Crystal, System, Theory, Remark, Vacuum-level shift upon adsorption (vs. the adsorbate-free surface) [eV]
"hydroxylated monoclinic HfO2(-111), with 2.3 terminal OH and 2.3 bridging OH per nm²", "adsorbed product of the step O-H* + SiH2(NEt2)2 → O-SiH2(NEt2)* + HNEt2, coverage 0.76 per nm²", r2SCAN on r2SCAN+rVV10 geometries, the product may have lower forms, -0.34